Computed values

Sr2PtCoSi2 (P-4m2, No. 115), (001) in-plane biaxial strain of -1.6% by r2SCAN meta-GGA -> near-Fermi-level density of states (DOS, window half-width ≈ 0.2 eV) 0.352 states/eV per atom, E_strain 5.127 meV per atom, average in-plane normal stress (+ tensile, − compressive) -2.187 GPa
Ti7Sn (I4/mmm) by r2SCAN+SOC -> near-Fermi-level density of states (DOS, window half-width ≈ 0.2 eV) 0.945 states/eV per atom, largest atomic spin magnetic moment 0.908 Bohr magnetons, largest absolute orbital contribution to an atom's magnetic moment 0.010 Bohr magnetons
TiZrTaSe6 (P3m1), -3% biaxial strain in the (0001) plane by SCAN -> near-Fermi-level density of states (DOS, window half-width ≈ 0.2 eV) 0.358 states/eV per atom
La2NAs (P4/nmm, No. 129) by optPBE-vdW -> near-Fermi-level density of states (DOS, window half-width ≈ 0.2 eV) 0.112 states/eV per atom